Calculated properties

When epsilon-VO(PO4) in Cc, #9 is calculated with r2SCAN, of the electrons alone, at long wavelengths, the optical refractive index is 2.062 and the birefringence is 0.164.
We ran r2SCAN+rVV10 on Ba2SiTe4 in P2_1/m, #11 and found that its pressure dependence of the mean index of refraction d⟨n⟩/dP is 55.46 10⁻³ per GPa, its max. stress optical coefficient (SOC) is 50.3 per TPa, its maximum acousto-optic figure of merit M2 for longitudinal waves is 188.16 10⁻¹⁵ s³/kg and its maximum Brillouin figure of merit n⁷p²/(ρv) is 2498.4 10⁻⁹ m² s/kg.
When TlSe (I4/mcm) is measured, the density is 8.2 g/cm³ (tetragonal). When tetragonal TlSe in I4/mcm, #140 is calculated with DFT (r2SCAN), the ρ_calc is 8.01 g/cm³, the decomposition energy ΔEd (compound minus competing phases) is -14 meV per atom and the E_coh per atom is 2.68 eV per atom.
When Ba3Au2Sc2O5 in I4/mmm, #139 is calculated with DFT (r2SCAN), the ρ_calc is 7.20 g/cm³, the decomposition energy ΔEd (compound minus competing phases) is 26 meV per atom and the E_coh per atom is 5.69 eV per atom.